DFT results

| compound | symmetry | method | result |
|---|---|---|---|
| orthorhombic CaLi2Si | Pmmn | r2SCAN | shortest Li–Li bond length 2.57 Å; shortest Li–Si distance 2.66 Å; shortest Ca–Si distance 3.09 Å |
| hexagonal FeScP | P-62m | r2SCAN | shortest Fe–P distance 2.37 Å; shortest Sc–P distance 2.63 Å |
| cubic Mn5CuTe8 | F-43m | r2SCAN+rVV10 | shortest Cu–Te distance 2.56 Å; shortest Mn–Te distance 2.64 Å |
| monoclinic PuSc2Rb3S6 | C2/m | r2SCAN+rVV10 | shortest Sc–S distance 2.63 Å; shortest Pu–S distance 2.78 Å; shortest Rb–S distance 3.20 Å |
| BaCa2 | Fd-3m | r2SCAN | shortest Ca–Ca bond length 3.84 Å; shortest Ba–Ca distance 4.50 Å |
| tetragonal Ni15Fe4Nb | P4/mmm | r2SCAN | shortest Fe–Ni distance 2.46 Å; shortest Ni–Ni bond length 2.48 Å; shortest Nb–Ni distance 2.51 Å |
| orthorhombic OsOBr2 | Immm | r2SCAN+rVV10 | shortest Os–O distance 1.85 Å; shortest Os–Br distance 2.53 Å |
| V4NiPt5 | P4/mmm | r2SCAN | shortest Ni–Pt distance 2.66 Å; shortest V–Pt distance 2.67 Å; shortest Pt–Pt bond length 2.70 Å; shortest V–V bond length 2.70 Å |
| K2TeF6 | P31c | r2SCAN | shortest Te–F distance 1.97 Å; shortest K–F distance 2.64 Å |
| rhombohedral Rh3Zr2Si | R-3m | r2SCAN | shortest Rh–Si distance 2.48 Å; shortest Zr–Rh distance 2.86 Å |
| triclinic C14H19N7 | P-1 | r2SCAN+rVV10 | shortest C–H distance 1.08 Å; shortest C–N distance 1.33 Å; shortest N–N bond length 1.35 Å |
| tetragonal In2Cs3I5Br2 | I4/mmm | r2SCAN+rVV10 | shortest In–Br distance 2.83 Å; shortest In–I distance 2.99 Å; shortest Cs–Br distance 3.52 Å; shortest Cs–I distance 3.94 Å |
| tetragonal BiIn3Ba | I4mm | r2SCAN+rVV10 | shortest In–In bond length 2.93 Å; shortest In–Bi distance 3.07 Å; shortest Ba–Bi distance 3.70 Å |
| monoclinic Cr2Rb2GeSe6 | C2/m | r2SCAN+rVV10 | shortest Cr–Se distance 2.54 Å; shortest Ge–Se distance 2.56 Å; shortest Rb–Se distance 3.37 Å |
| tetragonal YCa3 | P4/nmm | r2SCAN | shortest Y–Y bond length 3.47 Å; shortest Ca–Y distance 3.77 Å; shortest Ca–Ca bond length 3.88 Å |
| rhombohedral Al6Ge5 | R-3c | r2SCAN | shortest Ge–Ge bond length 2.48 Å; shortest Al–Ge distance 2.50 Å |